[hybrid DFT (HSE06)] NiV in P4/mmm: B_0 = 229 GPa
[OFR2] FeHfBC in P4/nmm, +4.5% biaxial strain in the (001) plane, other dimensions held (remark: not the ground state): electronic DOS in a window of about ±0.2 eV centered on the Fermi energy = 0.325 states/eV per atom, spin polarization around the Fermi energy = -43.04 %, maximum local spin moment = 1.506 μB
[DFT (r2SCAN)] LaAsO3 in R3m: formation enthalpy = -2.53 eV/atom
[hybrid DFT (HSE06)] Cu₂MgSiSSe₃ in Cm, +1.6% biaxial strain in the (001) plane, other dimensions held: calculated lowest direct bandgap = 2.080 eV, m_h* (harmonic average over directions) = 0.510 m_e, total energy per atom referenced to zero strain = 4.882 meV/atom, average of the two in-plane principal stresses (tension taken as positive) = 2.200 GPa